When Sn(Zr) (3-fold site) in trigonal ZrMoCN (No. 143) (1 in 9) is calculated with r2SCAN meta-GGA, the ΔE_sub is 3.09 eV. When a sheet of Hf3TaS2Se6 (P2/m) (1 layer) is calculated with r2SCAN+SOC (remark: doubtful), the D(E) averaged from about 0.2 eV below to about 0.2 eV above EF is 0.353 states/eV per atom. When the (100) face of tetragonal La2Pd2Te (lanthanum palladium telluride) (No. 127) (7.8 Å film) is calculated with MACE-MPA-0 (machine-learned potential), the surface energy is 0.69 J m-2. When P(N) in rhombohedral Hf2InN (hafnium indium nitride) (No. 166) (1 in 7) is calculated with r2SCAN meta-GGA, the ΔE_sub is 2.00 eV. We ran GAM on Bi(Hg) in stannite Cu2HgSnTe4 (1 in 4) (remark: doubtful: it includes the strain energy of another functional's geometry) and found that its ΔE_sub is 0.37 eV. When trigonal MnS2O6F2 (manganese(II) fluorosulfate) (No. 147) is calculated with rVV10, the C44 is 14.35 GPa, the maximum site-projected spin moment is 4.362 Bohr magnetons and the Hill-averaged Poisson ratio is 0.240. When the (11-20) surface of KScO2 (P63/mmc) (4.8 Å film) is calculated with HSE12, the calculated energy gap is 3.58 eV. We ran PET-OMat-S (machine-learned potential) on Mg6AuBi2 (P-62m) and found that its C44 is 14.44 GPa, its Hill-averaged Poisson ratio is 0.341, its vL (polycrystal) is 3.363 km s⁻¹, its isotropic aggregate VS is 1.653 km s⁻¹ and its θD from elastic constants is 191.5 K.